## HfSiO4 in I41/amd, No. 141
r2SCAN with the gap of HSE06, with independent particles results
maximum principal long-wavelength index of refraction: 1.90
WDD single-effective-oscillator energy Eo: 12.2 eV

## LiC8 in P6/mmm
DFT-r2SCAN results
volume: 8.7 Å³ per atom

## (B3P4H16)(BF4) in P21/m, No. 11, (001)-oriented surface
r2SCAN+rVV10 results
remark: perhaps lowered by a distortion
surface energy γ: 0.14 J/m2

## ZnIn2GeN4 in I-4, No. 82, temperature: 300, grain: 20
r2SCAN+rVV10 results
lattice thermal conductivity along [001] at room temperature obtained by solving the BTE with r2SCAN force constants: 38.53 W/mK

## HfZrO4 in I-4m2, No. 119, temperature: 300, grain: 20
Boltzmann equation in the hybrid HSE06 results
average lattice thermal conductivity at room temperature from the Boltzmann transport equation (HSE06): 15.96 W/mK
lattice contribution to the thermal conductivity at room temperature, minimized over direction (Boltzmann equation, HSE06 hybrid functional): 8.22 W/mK
ratio of maximum to minimum directional lattice thermal conductivity at room temperature from the Boltzmann transport equation with HSE06: 2.41
average phonon linewidth-to-frequency ratio at room temperature from the Boltzmann transport equation with HSE06: 1.60 %
off-diagonal fraction κOD/κL at room temperature from phonon Boltzmann transport at the HSE06 level: 2.00 %
κl,avg (HSE06, T = 300 K, grain size 20 nm): 6.4 W/mK

## LaO(O3) in Pmn21
HSE06, on the structure from r2SCAN+rVV10, of the electrons alone, at long wavelengths results
double refraction: 0.330
refractive index n: 1.874

## (100)-oriented SrNiCo2O6 surface in Cmcm, No. 63, without spin polarization
r2SCAN+U results
surface energy γ: 1.75 J/m2

## HgZn3O4 in Pmn21, (010) surface
DFT-r2SCAN results
surface energy γ: 0.80 J/m2

## Hg2SiSe4 in P-42m, No. 111
DFT-r2SCAN results
mass density: 6.41 g/cm³
energy relative to competing phases: 22 meV per atom
cohesive energy per atom: 2.60 eV atom⁻¹

## Sr4Dy2NiAl2O11 in C2/m, No. 12
DFT-r2SCAN results
mass density: 6.40 g/cm³
energy relative to competing phases: -1 meV per atom

## (101)-oriented Li10Au3Zn4GaAl2As10 surface in C222, No. 21
DFT-r2SCAN results
ionisation energy: 4.16 eV

## Ho2Mg3Ga6Al9 in R-3m, No. 166
r2SCAN, from the optical spectrum results
intraband plasma energy ħω_p: 5.47 eV

## CsSc4SbS4 in P-6m2, No. 187, spin-orbit: if heavy
the bands' velocities (r2SCAN, with PBEsol's spin-orbit correction) results
plasma frequency (r2SCAN, with any SOC correction): 2.87 eV

## ErFeC in P42/mmc, No. 131
DFT-r2SCAN results
remark: 4f moments left out
maximum local magnetic moment: 1.98 μB
magnetisation μ0M: 0.00 T
abs((N_↑ − N_↓)/(N_↑ + N_↓)) at EF: 0.00 %
energy of the lowest non-ferromagnetic order relative to the ferromagnetic state: -199 meV per magnetic atom

## Mg2NiBeGe2 in P-4m2, No. 115, spin-orbit: if heavy
phonons alone in r2SCAN, at 300 K results
phonon contribution to the electrical resistivity at room temperature at the r2SCAN level, with any spin-orbit coupling (SOC) correction included: 15.03 μΩ·cm
r2SCAN electron mean free path at room temperature, including any spin-orbit correction: 9.2 nm

## Ca4PbTe5 in R-3m, No. 166
r2SCAN+rVV10 results
formation energy from the elements: -1.63 eV atom⁻¹

## Ga3Bi in Pbcm, No. 57
r2SCAN+rVV10 results
magnetic moment per atom: 0.00 Bohr magnetons per atom

## Mg3N2 in C2/m, No. 12, temperature: 300
Boltzmann equation in PET-MAD, on a structure that the potential relaxed and DFT didn't results
MLIP-BTE ⟨κ_lat⟩ at room temperature: 5.83 W/mK
lattice thermal conductivity along the most conductive direction at room temperature from the Boltzmann transport equation with a machine-learned potential: 6.33 W/mK
lowest directional lattice thermal conductivity at room temperature from the Boltzmann transport equation with a machine-learning interatomic potential: 5.22 W/mK
ratio of κL along the most conductive direction to that along the least conductive at room temperature (Boltzmann transport, ML interatomic potential): 1.21
MLIP-BTE average κ_lat at room temperature with no isotope scattering: 5.90 W/mK
MLIP-BTE average phonon linewidth normalized by frequency at room temperature: 2.66 %

## ZnSb2 in P41212, No. 92, temperature: 600, carriers: electrons, doping: 19
r2SCAN's bands with HSE06's correction to the gap (without spin-orbit coupling) results
computed energy gap Eg of the underlying band structure: 1.35 eV

## CdI2-type GeTe2
r2SCAN+D4 results
compression modulus: 26 GPa

## (110)-oriented MgHgCd2Se4 surface in I-42m, No. 121
r2SCAN+rVV10 results
surface energy γ: 0.47 J/m2

## LiAuGe2Cl6 in R-3, No. 148
DFT-r2SCAN results
modulus of elasticity in shear: 5 GPa
E: 14 GPa

## SrPbLa2Ni2Ru2O12 in R3
DFT-r2SCAN results
computed energy gap: 1.03 eV

## Y2Bi2O7 in P21
DFT-r2SCAN results
formation energy from the elements: -2.32 eV atom⁻¹